DFT results

bare W(110) slab, reaction [C5H7O2]* + Mo(NtBu)2(NMe2)2 → NMe2* + [C5H7O2]Mo(NtBu)2(NMe2)* (Mo(NtBu)2(NMe2)2 = bis(tert-butylimido)bis(dimethylamido)molybdenum) at a full inhibitor layer of acetylacetone (enol) (bound by Hacac → C5H7O2* + ½ H2; 2.7 per nm²), 1.48 nm² periodic slab model by r2SCAN+rVV10 → net Bader charge of the reacting W atom at the TS 0.13 e, net Bader charge of the reacting O atom at the TS -1.17 e, net Bader charge of the reacting Mo atom at the TS 2.26 e, net Bader charge of the reacting N atom at the TS -1.15 e